[ωB97X-D3(BJ)] gas-phase abstraction Ru(C2H5)Cp(CO)2 + CH3 → Ru(C2H4)Cp(CO)2 + CH4: ΔS‡(298 K, 1 bar) relative to separated reactants on the doublet surface = -132.1 J/(mol K), change in zero-point energy on going from the free reactants to the doublet transition state = -3.6 kJ mol⁻¹
[r2SCAN] interstitial N at the metastable form of the coincidence interface of Al3Sc(111) with N-terminated wurtzite AlN(000-1), one solute atom per 1.16 nm², matched at 4:13 surface cells, rotated by 13.9°, AlN strained by 3.2% and 3.2% (remark: this method missed its lab check; an idealized interface, with no sites tried inside the AlN; the clean interface may be only metastable; the fracture surfaces are metastable; the conductor would break within itself first; includes a transfer of charge that parted faces wouldn't have): Rice-Wang change in cleavage work per impurity atom (negative when embrittling), impurity left on the AlN side of the cleaved interface = 2.36 eV, W_sep(segregated) − W_sep(clean) per unit area, solute on the AlN fracture surface = 0.33 J/m²
[r2SCAN+rVV10] clean Si0.5Ge0.5(001)-2×1, band of the symmetric As-H stretch of AsH2 bonded to Si (one mode per cell) at the reacting site after the step AsH3(g) → AsH2* + H* (at the two atoms of one dimer (bare Si and bare Si)), in-plane cell area of 2.5 nm² (remark: not checked against measurements; this method's intensities are noisy on Si and Ge, and weak ones by twofold or more; the product may have lower forms): IR intensity per cell from the dynamic dipole normal to the surface = 0.1 km/mol
[DD-PBE0 on HSE06 geometries] InGaZnO4 (P2/m, #10), Zn antisite on the In site, Ga and Zn ordered in rows, charge 0, spin 1/2, on the In site with 6 O at a mean 2.19 Å, about C2h symmetry, nucleus: In with 6 O at 2.16 to 2.23 Å, 2.18 Å from the atom with the most spin, mean of 2 alike: ¹¹⁵In nuclear quadrupole coupling constant = 187 MHz, atomic spin population (Voronoi partitioning) = -0.004 electrons